With transition-state theory on r2SCAN+rVV10, we obtain for the etch step (*O)3SiBr + H2O(g) → (*O)3Si(OH) + HBr(g) (H2O replacing Br) on α-cristobalite SiO2(101) with 4.9 single silanols per nm² (1.63 nm² cell) (remark: this method missed its lab check on barriers; a higher saddle may lie on the way) a log10 of the rate of crossing the barrier in s⁻¹ (from the gas at 1 Torr, per free site, 25 °C) of -5.6, a log10 of the rate of crossing the barrier in s⁻¹ (from the gas at 1 Torr, per free site, 250 °C) of -2.7, a log10 of the rate of crossing the barrier in s⁻¹ (from the gas at 1 Torr, per free site, 600 °C) of -1.1, a log10 of the rate constant of crossing the barrier in s⁻¹ (from the adsorbed state, 25 °C) of -5.2, a log10 of the rate constant of crossing the barrier in s⁻¹ (from the adsorbed state, 250 °C) of 1.8 and a log10 of the rate constant of crossing the barrier in s⁻¹ (from the adsorbed state, 600 °C) of 5.5.
With transition-state theory on HSE06-D3(BJ)//r2SCAN+rVV10, we obtain for the reaction Ge2H6(g) → GeH3* + GeH3* (dissociative adsorption; GeH3 goes to the Si atom and GeH3 to the Ge atom) at the two atoms of one dimer (bare Si and bare Ge) on otherwise H-covered Si0.5Ge0.5(001)-2×1, strained to the lattice of Si (−2.0%) (2.36 nm² cell) (remark: r2SCAN+rVV10 missed its lab check on barriers; a lower path may exist; one random arrangement of the alloy) a log10 of the rate of crossing the barrier in s⁻¹ (from the gas at 1 Torr, per free site, 400 °C) of 0.9, a log10 of the rate of crossing the barrier in s⁻¹ (from the gas at 1 Torr, per free site, 600 °C) of 1.1, a log10 of the rate of crossing the barrier in s⁻¹ (from the gas at 1 Torr, per free site, 800 °C) of 1.3, a log10 of the rate of crossing the barrier in s⁻¹ (from the gas at 1 Torr, per free site, 1000 °C) of 1.5, a log10 of the rate constant of crossing the barrier in s⁻¹ (from the adsorbed state, 400 °C) of 6.2 and a log10 of the rate constant of crossing the barrier in s⁻¹ (from the adsorbed state, 600 °C) of 7.7.
With transition-state theory on r2SCAN+rVV10, we obtain for the etch step (*N)SnF3 + H2O(g) → *NH + SnF3(OH)(g) (H2O breaking the last Sn-N back bond; once the site has reacted with 2 HF; Sn in place of the reacting Si atom; the site also has a dative bond to *NH; the site also has a dative bond to *NH2) on β-Si₃N₄(0001) with surface group densities of 6.0 nm⁻² for NH₂ and 6.0 nm⁻² for NH (in-plane cell area of 1.50 nm²) (remark: this method missed its lab check on barriers; the products lie above the transition state) a log10 of the rate of crossing the barrier in s⁻¹ (from the gas at 1 Torr, per free site, 25 °C) of -10.6, a log10 of the rate of crossing the barrier in s⁻¹ (from the gas at 1 Torr, per free site, 250 °C) of -5.2, a log10 of the rate of crossing the barrier in s⁻¹ (from the gas at 1 Torr, per free site, 600 °C) of -2.2, a log10 of the rate constant of crossing the barrier in s⁻¹ (from the adsorbed state, 25 °C) of -8.9, a log10 of the rate constant of crossing the barrier in s⁻¹ (from the adsorbed state, 250 °C) of 0.1 and a log10 of the rate constant of crossing the barrier in s⁻¹ (from the adsorbed state, 600 °C) of 4.9.
With transition-state theory on rev-vdW-DF2//r2SCAN+rVV10, we obtain for the etch step *Ti + *OH + HCl(g) → *Ti-Cl + H2O(g) (HCl turning OH into H2O; once the site has reacted with 1 HCl) on bare anatase TiO₂(101) surface (cell area 1.16 nm²) (remark: not checked against measurements; the barrier may be largely the molecule's release from another site; the products lie above the transition state) a log10 of the rate of crossing the barrier in s⁻¹ (from the gas at 1 Torr, per free site, 25 °C) of 4.2, a log10 of the rate of crossing the barrier in s⁻¹ (from the gas at 1 Torr, per free site, 250 °C) of 3.5, a log10 of the rate of crossing the barrier in s⁻¹ (from the gas at 1 Torr, per free site, 600 °C) of 3.2, a log10 of the rate constant of crossing the barrier in s⁻¹ (from the adsorbed state, 25 °C) of 4.4, a log10 of the rate constant of crossing the barrier in s⁻¹ (from the adsorbed state, 250 °C) of 8.1 and a log10 of the rate constant of crossing the barrier in s⁻¹ (from the adsorbed state, 600 °C) of 10.1.
Calculations on the etch step H2O2(g) → H2O (near the surface, with no covalent bond to it) + O (on the site's own Si and its neighbour Si), with the surface's Si-Si parted (the first reaction of H2O2 near the Si-H end group's bond of (*Si)2(*SiH)SiH) on dimer-reconstructed Si(100)-(2×1) surface with each dimer atom capped by one H (cell area 1.18 nm²) with transition-state theory on HSE06-D3(BJ)//r2SCAN+rVV10 (remark: r2SCAN+rVV10 missed its lab check on barriers; another bond may react more easily) yield a log10 of the rate of crossing the barrier in s⁻¹ (from the gas at 1 Torr, per free site, 25 °C) of -14.0, a log10 of the rate of crossing the barrier in s⁻¹ (from the gas at 1 Torr, per free site, 250 °C) of -6.9, a log10 of the rate of crossing the barrier in s⁻¹ (from the gas at 1 Torr, per free site, 600 °C) of -2.9, a log10 of the rate constant of crossing the barrier in s⁻¹ (from the adsorbed state, 25 °C) of -7.6, a log10 of the rate constant of crossing the barrier in s⁻¹ (from the adsorbed state, 250 °C) of 1.0 and a log10 of the rate constant of crossing the barrier in s⁻¹ (from the adsorbed state, 600 °C) of 5.6.
Calculations on the etch step HCl(g) → Cl (on 1 Al) + H (on 1 O) (HCl splitting its H-Cl bond, starting over Al and O) on a-Al₂O₃ with 7.2 F atoms/nm² (in-plane cell area of 1.11 nm²) with transition-state theory on r2SCAN+rVV10 (remark: not checked against measurements; a lower path may exist; a surface atom is also pulled from its site; one patch of a glass that a learned potential made; the surface is metastable, as it has a lower form) yield a log10 of the rate of crossing the barrier in s⁻¹ (from the gas at 1 Torr, per free site, 600 °C) of 4.3, a log10 of the rate constant of crossing the barrier in s⁻¹ (from the adsorbed state, 25 °C) of 6.9, a log10 of the rate constant of crossing the barrier in s⁻¹ (from the adsorbed state, 250 °C) of 9.5 and a log10 of the rate constant of crossing the barrier in s⁻¹ (from the adsorbed state, 600 °C) of 10.9.
Calculations on the etch step (*Ge)2(*GeH)GeH + NH3(g) → (*Ge)(*GeH)GeH(NH2) + *GeH (NH3 breaking the Ge-Ge back bond) on hydrogen-passivated Ge(100)-2×1 surface with one hydrogen atom on each dimer atom (in-plane cell area of 1.28 nm²) with transition-state theory on r2SCAN+rVV10 (remark: this method missed its lab check on barriers) yield a log10 of the rate of crossing the barrier in s⁻¹ (from the gas at 1 Torr, per free site, 25 °C) of -20.5, a log10 of the rate of crossing the barrier in s⁻¹ (from the gas at 1 Torr, per free site, 250 °C) of -10.7, a log10 of the rate of crossing the barrier in s⁻¹ (from the gas at 1 Torr, per free site, 600 °C) of -5.3, a log10 of the rate constant of crossing the barrier in s⁻¹ (from the adsorbed state, 25 °C) of -15.5, a log10 of the rate constant of crossing the barrier in s⁻¹ (from the adsorbed state, 250 °C) of -4.2 and a log10 of the rate constant of crossing the barrier in s⁻¹ (from the adsorbed state, 600 °C) of 1.8.